First-principles data

According to r²SCAN, Ta at the (11-23)[1-100] symmetric tilt grain boundary in hcp Ru (substituting for Ru 1.7 Å from the boundary plane, one solute atom per 0.83 nm²) (remark: this method missed its lab check) has a solute segregation energy, referenced to a substitutional site in bulk Ru (negative values favour segregation) of -0.32 eV.